Simulation summary

A Ga atom (bonded to 4 O; 3.91 Å from the defect) at interstitial H (charge +1; as a hydroxyl; nearest metals Zn at 2.2 Å, In at 2.6 Å, Ga at 2.7 Å, In at 2.8 Å and Ga at 2.9 Å) in amorphous InGaZnO4 was studied in r²SCAN (remark: not checked against measurements; a learned potential made the glass; without the cell's charged background, about 0.2 eV higher per unit of positive charge; with the core hole its sign may differ), where its initial-state Ga 1s core-level shift (CLS) from the mean Ga binding energy in the defect-free film equals 0.26 eV and its Ga 1s binding energy shift in the initial-state approximation, relative to the same atom without the defect equals -0.07 eV.